DFT results

compound  space group  system  experimental value  theory  remark  IP [eV]
NaNbO₃(112̄0)  R3c  film thickness 5.5 Å  -  GGA-PBEsol  -  5.85
InSb  -  (110) film, about 9 Å thick, with P for the outermost Sb  -  GGA-PBE  -  4.87
MgHg2S2Se  P3m1  (11-20) surface, 6.3 Å film  -  GGA-PBE  -  5.60
W2Mo2S5Te3  Cm  sheet, 2 layers  -  GGA-PBE  doubtful  4.24
2H-ZnSe(112̄0)  -  film thickness 8.1 Å  ZnSe (F-43m): ionisation energy = 6.7 eV (approximate)  HSE06+D3(BJ)  -  6.49
γ-AlH₃(010)  -  film thickness 11.1 Å  -  DFT-LDA  -  6.27
AlNbN₂Br₂  Pm  isolated sheet, 2 layers thick  -  HSE06@PBE  doubtful  6.12
β-GaSe  -  isolated sheet, 3 layers thick  GaSe (phase not stated): ionisation energy = 5.4 eV  r2SCAN+D3(BJ)  -  5.59
HgTiN₂(112̄0)  P3m1  film thickness 3.4 Å  -  GGA-PBE  -  4.43
HgZnSSe(112̄0)  R3m  film thickness 4.1 Å  -  DFT-LDA  -  5.79
InSb₃Te₆  Cm  isolated sheet, 2 layers thick  -  PBE+D3(BJ)  doubtful  4.73
rutile MgF₂(001)  P4₂/mnm  film thickness 10.8 Å  -  PBE0@PBE  -  10.14